Simulation summary

[r2SCAN+rVV10] (Y, Ce)-codoped ZrO2 in the antipolar Pbca structure (12.5% and 6.25% cation substitution, respectively, with compensating vacancies at 3.12% of O sites), fully relaxed, single Zr26Y4Ce2O62 SQS (remark: the antipolar phase is strongly distorted): shortest lattice parameter of the pseudocubic cell = 5.118 Å, intermediate pseudocubic lattice parameter = 5.170 Å, longest pseudocubic lattice parameter = 5.253 Å
[r2SCAN+rVV10] scandium-doped Hf0.5Zr0.5O2, antipolar orthorhombic phase (Pbca), 6.25% of cation sites doped, 1.56% of oxygen sites vacant as compensation, εxx = εyy = 0% referred to the polar phase's (111) plane, this phase's own lowest-energy orientation, one SQS realization, Hf15Zr15Sc2O63 (remark: not checked against measurements): shortest lattice parameter of the pseudocubic cell = 5.017 Å, intermediate pseudocubic lattice parameter = 5.085 Å, longest pseudocubic lattice parameter = 5.231 Å
[DFT (r2SCAN)] monoclinic Hf0.5Zr0.5O2 (P21/c) alloyed with Ge at 6.25% of the metal sites, εxx = εyy = +1% referred to the polar phase's (111) plane, this phase's own lowest-energy orientation, one SQS realization, Hf15Zr15Ge2O64 (remark: not checked against measurements; the monoclinic phase is strongly distorted): shortest lattice parameter of the pseudocubic cell = 5.077 Å, intermediate pseudocubic lattice parameter = 5.183 Å, longest pseudocubic lattice parameter = 5.436 Å
[r2SCAN+rVV10] vacancy-compensated Gd-doped Hf0.5Zr0.5O2 (monoclinic, P21/c) with 12.5% Gd on cation sites and 3.12% vacancies on O sites, εxx = εyy = +2% referred to the polar phase's (111) plane, this phase's own lowest-energy orientation, one SQS realization, Hf14Zr14Gd4O62 (remark: not checked against measurements): shortest lattice parameter of the pseudocubic cell = 5.027 Å, intermediate pseudocubic lattice parameter = 5.159 Å, longest pseudocubic lattice parameter = 5.347 Å
[DFT-PBEsol] tetragonal (P42/nmc) HfO2 with Mg on 3.12% of the cation sites and compensating vacancies on 1.56% of the O sites, clamped to the polar phase's (111) plane at +3% biaxial strain, in its own lowest orientation, one quasi-random Hf31MgO63 cell (remark: not checked against measurements; the tetragonal cell is distorted, and is tetragonal only on average): shortest lattice parameter of the pseudocubic cell = 5.086 Å, intermediate pseudocubic lattice parameter = 5.098 Å, longest pseudocubic lattice parameter = 5.233 Å
[hybrid DFT (HSE06)] tetragonal (P42/nmc) ZrO2 with Y on 18.8% of the cation sites and compensating vacancies on 4.69% of the O sites, stress-free, one quasi-random Zr26Y6O61 cell (remark: not checked against measurements; the tetragonal cell is distorted, and is tetragonal only on average; nearer to cubic than to tetragonal): shortest lattice parameter of the pseudocubic cell = 5.139 Å, intermediate pseudocubic lattice parameter = 5.141 Å, longest pseudocubic lattice parameter = 5.145 Å
[hybrid DFT (HSE06)] tetragonal P42/nmc HfO2 with La and W substituting 12.5% and 6.25% of the cations, respectively, fully relaxed, single Hf26La4W2O64 SQS (remark: not checked against measurements; the tetragonal cell is distorted, and is tetragonal only on average): shortest lattice parameter of the pseudocubic cell = 5.135 Å, intermediate pseudocubic lattice parameter = 5.146 Å, longest pseudocubic lattice parameter = 5.342 Å
[DFT (r2SCAN)] Al-doped tetragonal (P42/nmc) HfO2 with Al on 6.25% of cation sites and compensating vacancies on 1.56% of O sites, εxx = εyy = -2% referred to the polar phase's (111) plane, this phase's own lowest-energy orientation, one SQS realization, Hf30Al2O63 (remark: not checked against measurements; the tetragonal cell is distorted, and is tetragonal only on average): shortest lattice parameter of the pseudocubic cell = 5.044 Å, intermediate pseudocubic lattice parameter = 5.056 Å, longest pseudocubic lattice parameter = 5.186 Å
[DFT-PBEsol] Ba-doped tetragonal (P42/nmc) Hf0.5Zr0.5O2 with Ba on 3.12% of cation sites and compensating vacancies on 1.56% of O sites, εxx = εyy = 0% referred to the polar phase's (001) plane, this phase's own lowest-energy orientation, one SQS realization, Zr16Hf15BaO63 (remark: not checked against measurements; the tetragonal cell is distorted, and is tetragonal only on average): shortest lattice parameter of the pseudocubic cell = 5.037 Å, intermediate pseudocubic lattice parameter = 5.115 Å, longest pseudocubic lattice parameter = 5.262 Å
[DFT (r2SCAN)] tetragonal P42/nmc Hf0.5Zr0.5O2 with Ti substituting 6.25% of the cations, εxx = εyy = 0% referred to the polar phase's (001) plane, this phase's own lowest-energy orientation, one SQS realization, Hf15Zr15Ti2O64 (remark: not checked against measurements): shortest lattice parameter of the pseudocubic cell = 5.031 Å, intermediate pseudocubic lattice parameter = 5.083 Å, longest pseudocubic lattice parameter = 5.265 Å
[hybrid DFT (HSE06)] tetragonal P42/nmc Hf0.5Zr0.5O2 with Sc and P substituting 3.12% and 3.12% of the cations, respectively, fully relaxed, single Hf15Zr15ScPO64 SQS (remark: not checked against measurements): shortest lattice parameter of the pseudocubic cell = 5.065 Å, intermediate pseudocubic lattice parameter = 5.066 Å, longest pseudocubic lattice parameter = 5.184 Å
[DFT-PBEsol] tetragonal (P42/nmc) Hf0.5Zr0.5O2 with Mg on 9.38% of the cation sites and compensating vacancies on 4.69% of the O sites, stress-free, one quasi-random Zr15Hf14Mg3O61 cell (remark: not checked against measurements): shortest lattice parameter of the pseudocubic cell = 5.055 Å, intermediate pseudocubic lattice parameter = 5.056 Å, longest pseudocubic lattice parameter = 5.102 Å
[DFT (r2SCAN)] Gd-doped tetragonal (P42/nmc) Hf0.5Zr0.5O2 with Gd on 6.25% of cation sites and compensating vacancies on 1.56% of O sites, εxx = εyy = -3% referred to the polar phase's (001) plane, this phase's own lowest-energy orientation, one SQS realization, Hf15Zr15Gd2O63 (remark: not checked against measurements): shortest lattice parameter of the pseudocubic cell = 4.918 Å, intermediate pseudocubic lattice parameter = 5.126 Å, longest pseudocubic lattice parameter = 5.258 Å
[DFT (r2SCAN)] Ce:ZrO2 in the antipolar Pbca phase, 12.5 cation% Ce, fully relaxed, single Zr28Ce4O64 SQS: shortest lattice parameter of the pseudocubic cell = 5.103 Å, intermediate pseudocubic lattice parameter = 5.151 Å, longest pseudocubic lattice parameter = 5.305 Å
[DFT (r2SCAN)] tetragonal P42/nmc Hf0.5Zr0.5O2 with Ti substituting 3.12% of the cations, fully relaxed, single Zr16Hf15TiO64 SQS (remark: not checked against measurements): shortest lattice parameter of the pseudocubic cell = 5.071 Å, intermediate pseudocubic lattice parameter = 5.071 Å, longest pseudocubic lattice parameter = 5.215 Å
[DFT (LDA)] polar orthorhombic (Pca21) Hf0.5Zr0.5O2, clamped to the polar phase's (001) plane at 0% biaxial strain, in its own lowest orientation, one quasi-random Hf16Zr16O64 cell (remark: not checked against measurements): shortest lattice parameter of the pseudocubic cell = 4.997 Å, intermediate pseudocubic lattice parameter = 5.014 Å, longest pseudocubic lattice parameter = 5.198 Å